| Compound | Space group | Case | Functional | Remark | Result | experimental value |
|---|---|---|---|---|---|---|
| trirutile lithium hexafluorotitanate | - | (001) surface, 17.8 Å thick film | PET-MAD-S 1.6+D3(BJ) (machine-learned potential) | - | surface energy 0.48 J/m2 | - |
| Ag2As2S3Se3 | Cm | - | PBE+rVV10L | - | density of states within about 0.4 eV of the Fermi level 0.276 states/eV per atom | - |
| niobium trialuminide | - | (100) thin film, ~8 Å thick, outermost Al replaced by Ga | PBE | - | calculated band gap 0.00 eV | - |
| Al5N2P2As | R3m | neutral N vacancy (site 1 of 2), 30-atom cell | PBEsol | - | density of states within about 0.4 eV of the Fermi level 0.135 states/eV per atom | - |
| AuIn2Ag2 | #42 | - | PBEsol | - | density of states within about 0.4 eV of the Fermi level 0.281 states/eV per atom | - |
| tetragonal zirconium(IV) oxide | - | (100) surface, 9.0 Å thick film | rigid-ion Morse (force field) | doubtful | surface energy 2.47 J/m2 | ZrO2 (tetragonal, P42/nmc): mean surface energy 0.9 J/m² (nanostructure, surface enthalpy, nanocrystalline samples, area from XRD crystallite size, oxide melt solution calorimetry) |
| antiperovskite Y3InC | - | point defect Y_{In}^{0}, supercell size: 35 atoms | PBE0 | doubtful: the moment doesn't fit the electron count, so bands are partly filled on this k-mesh | calculated gap between filled and empty levels 0.000 eV; net spin moment of the cell 3 μB; largest spin moment on one atom 0.677 μB | - |
| WMoC | P3m1 | - | PET-OMAD-S (machine-learned potential) | - | lowest optical phonon at the zone centre (negative if imaginary) 145.6 cm⁻¹ | - |
| L10 NiFe | #123 | (110) surface, 3.5 Å thick film | LDA | - | density of states within about 0.2 eV of the Fermi level 1.076 states/eV per atom; spin polarisation near the Fermi level -58.66 %; largest spin moment on one atom 2.904 μB | - |
| HfTiN2 | #164 | (10-10) surface, 10.7 Å thick film | PBE | - | surface energy 1.64 J/m2 | - |
| InAlAsSb | #160 | point defect V_{In}^{0}, supercell size: 28 atoms | r2SCAN | doubtful: the moment doesn't fit the electron count, so bands are partly filled on this k-mesh | net spin moment of the cell 1.746 μB; largest spin moment on one atom 0.277 μB | - |
| MgZnBr4 | #12 | atomically thin sheet, number of layers: 3 | PBEsol+D3(BJ) | - | electron affinity 3.78 eV | - |